First-principles data

formula	space group	system	method	remark	surface energy [J/m^2]
V₅Cr (10-10)	P6₃/mmc	4.3 Å slab	r²SCAN+rVV10	-	2.99
Au₃Ag₂In (1 0 0)	Pmmn	4.8 Å slab	r²SCAN	-	0.74
LiNbO₂ (11-20)	R3m	5.8 Å slab	HISS+SOC	doubtful: it includes the strain energy of another functional's geometry	2.43
Sn₂HgS₃ (0 0 1)	I4/mmm	17.7 Å slab	LDA	doubtful: it includes the strain energy of another functional's geometry	0.30
NbRu₃ (0001)	P6₃/mmc	4.3 Å slab	PBEsol	-	2.51
Ti3Sn	I4/mmm	(100) surface, 6.0 Å film	PBEsol	-	1.81
AgAl	Fd-3m	(001) surface, 6.0 Å film	PET-OMat-S (machine-learned potential)	-	0.92
Au₂AgZn (1 1 0)	P4/mmm	8.5 Å slab	r²SCAN+D3(BJ)	-	1.34
CaIrO₄ (0 1 0)	P2₁/c	10.3 Å slab	r²SCAN+D3(BJ)-ATM	doubtful: it includes the strain energy of another functional's geometry	1.05
Au₃In₃Sn₂ (1 1 0)	Pmm2	4.8 Å slab	HSE06	doubtful: it includes the strain energy of another functional's geometry	0.43
ZrTiCu (1 0 0)	P4/nmm	7.6 Å slab	MACE-MPA-0 (machine-learned potential)	-	1.77
La₂Si₂O₇ (1 1 0)	C2/m	5.7 Å slab	SevenNet-l3i5+D3(BJ) (machine-learned potential)	-	1.04